Simulation summary

* ordered Mg0.2Cd0.4Zn0.4O (space group R3m): PBEsol (remark: doubtful: the gap is so narrow that the bands may be inverted) hole mass (harmonic mean over directions) 0.294 m_e
* NbVMo2 (space group Fm-3m): r2SCAN elastic constant C44 51.55 GPa, Poisson's ratio (Hill average) 0.357, longitudinal speed of sound in a polycrystal 6.025 km/s, transverse speed of sound in a polycrystal 2.844 km/s, elastic Debye temperature 381.9 K